Simulation summary

Compound, Symmetry, Case, Functional, Remark, Result
Ge₂WZr, Pmmn, -, WC, -, density of states within about 0.4 eV of the Fermi energy 0.519 states/eV per atom
Co₆MgP₄, P6̄m2, -, DFT-r2SCAN, -, density of states within about 0.4 eV of the Fermi energy 0.530 states/eV per atom
FeSe, Cmme, +1.2% biaxial strain in the (001) plane, DFT (LDA), -, density of states within about 0.4 eV of the Fermi energy 0.603 states/eV per atom; largest on-site spin moment 1.721 μB; elastic strain energy 1.740 meV/atom; half-trace of the in-plane stress tensor (compression negative) 1.317 GPa
AuIn₄Ni₇, P6̄m2, 8 GPa, DFT-PBE, -, density of states within about 0.4 eV of the Fermi energy 0.640 states/eV per atom
As₂Co₂NiPt, P6̄2m, -, DFT-PBE, doubtful, density of states within about 0.4 eV of the Fermi energy 0.722 states/eV per atom
Bi₂Fe₂Rb, I4/mmm, without spin polarization, PW91, -, density of states within about 0.4 eV of the Fermi energy 1.296 states/eV per atom
HfN₆Ta₅, P3̄1m, -, DFT (LDA), -, density of states within about 0.4 eV of the Fermi energy 0.298 states/eV per atom
CGe₆Si₅, P3m1, (112̄0) plane strained biaxially by -0.8%, DFT-PBEsol, -, density of states within about 0.4 eV of the Fermi energy 0.093 states/eV per atom; elastic strain energy 1.559 meV/atom; half-trace of the in-plane stress tensor (compression negative) -1.569 GPa
HfNb₂O₈Zr, I4̄, -, DFT-PBEsol, doubtful, density of states within about 0.4 eV of the Fermi energy 0.615 states/eV per atom
La2YTi3O9, P4/mmm, -, DFT (LDA), -, density of states within about 0.4 eV of the Fermi energy 0.351 states/eV per atom
BaCaSi₄, C222₁, -, DFT-PBEsol, -, density of states within about 0.4 eV of the Fermi energy 0.234 states/eV per atom
Pt4S3Se5, P3m1, +3% shear strain between [0001] and [1-100], rev-vdW-DF2, -, density of states within about 0.4 eV of the Fermi energy 0.220 states/eV per atom; elastic strain energy 1.812 meV/atom; τ_shear 0.961 GPa
C₂NbTa, P6̄m2, "P6̄m2-ordered, unlike-pair fraction 62%", DFT-PBE, -, density of states within about 0.4 eV of the Fermi energy 0.761 states/eV per atom; energy measured from that of the P6̄m2 ordering with an unlike-pair fraction of 25% -0.399 meV/atom
Fe₂MnNi₅Pt₄, P4mm, uniaxial strain ε = +3% along [001], DFT-PBEsol, -, density of states within about 0.4 eV of the Fermi energy 0.893 states/eV per atom; near-E_F spin polarization -34.22 %; largest on-site spin moment 3.459 μB; elastic strain energy 5.944 meV/atom; σ_uniaxial (tensile > 0) 5.253 GPa
GeMoO₅, Pmn2₁, "+3% [010] uniaxial strain, lateral dimensions fixed", DFT (LDA), -, density of states within about 0.4 eV of the Fermi energy 0.204 states/eV per atom
L10 AuPd, P4/mmm, -, DFT-r2SCAN, "doubtful: the average over energy may be far from the value at the Fermi level itself, and can even change the other way", density of states within about 0.4 eV of the Fermi energy 0.635 states/eV per atom